{"formula": "a Ge vacancy near the interface of SiO2 on Si0.75Ge0.25(110) strained to Si", "case": "6.5 Å into the Si0.75Ge0.25 from interface 2, at a site bonded to 1 Ge + 3 Si", "xc": "HSE", "remark": "one site in one model; includes a wider rearrangement of the stack; this method missed its lab check", "transition level above valence band of Si0.75Ge0.25 (0/-1) [eV]": 0.50, "transition level below conduction band of Si0.75Ge0.25 (0/-1) [eV]": 0.39, "transition level above valence band of amorphous SiO2 (0/-1) [eV]": 4.36, "transition level below conduction band of amorphous SiO2 (0/-1) [eV]": 3.11, "transition level above valence band of Si0.75Ge0.25 (-1/-2) [eV]": 0.78, "transition level below conduction band of Si0.75Ge0.25 (-1/-2) [eV]": 0.11}